## intermetallic Hf6Mn7Cd8 (space group No. 2)
r2SCAN results
formation energy: -0.04 eV atom⁻¹

## cobalt manganese aluminum oxide CoMnAl2O6 (space group No. 146)
r²SCAN+U results
formation energy: -2.47 eV atom⁻¹

## thulium ruthenium telluride Tm6RuTe2 (space group No. 189)
r2SCAN results
formation energy: -0.84 eV atom⁻¹

## ruthenium carbide RuC53 (space group No. 216)
HSE06 results
formation energy: 0.23 eV atom⁻¹